First-principles data

compound & theory & remark & result \\
\hline
O-transfer step from adsorbed RuO(C$_6$H$_6$) to the Ru(10$\bar{1}$1) surface, RuO(C$_6$H$_6$)* → Ru(C$_6$H$_6$)* + O* & optB88-vdW//rev-vdW-DF2 & the same calculation in rev-vdW-DF2 missed its lab check; close to its periodic image, so may depend on the cell's size & forward activation barrier from the adsorbed reactant 0.29 eV \\
H-transfer step from adsorbed CH$_2$CHC(O)CHCHCCH to the Mo(110) surface, CH$_2$CHC(O)CHCHCCH* → CHCHC(O)CHCHCCH* + H* & r²SCAN+rVV10//rev-vdW-DF2 & the same calculation in rev-vdW-DF2 missed its lab check & forward activation barrier from the adsorbed reactant 0.60 eV; saddle-point energy with respect to the gaseous reactant -7.37 eV \\